First-principles data

* Ba2SrLa4O9 in R3, rhombohedral: WC (remark: doubtful: it includes the strain energy of another functional's geometry) Ba3La4O9–Sr3La4O9 mixing energy (R3 endmembers as reference) -0.969 meV per atom